According to r²SCAN, CaAuAl (space group #62) has a calculated band-gap energy of 0.0 eV. According to r²SCAN, VTc (space group #221) has a formation energy per atom of -0.5 eV per atom.